Computed values

Cu4Ni [#87]; DFT-HSE06; cell volume per atom 11.6 Å³ per atom
Ca4Cu2SO5 [#12]; MACE-MPA-0 (machine-learned potential); cell volume per atom 15.4 Å³ per atom